crystal & case & method & remark & log10(k_Eyring/s⁻¹) per bond at 80 °C with 1 mol/L etchant \\
\hline
aqueous cleavage of the Si-P bond of Si(OH)3-PH2 (a cluster model of phosphorus-doped silicon) by F⁻ & explicit solvation by 3 further H2O, 1 mol dm⁻³ etchant, by an associative mechanism & DLPNO-CCSD(T)/CBS//B3LYP-D4 plus ωB97M-V/SMD solvation & this method missed its lab check; the change with temperature is unreliable & 5.5 \\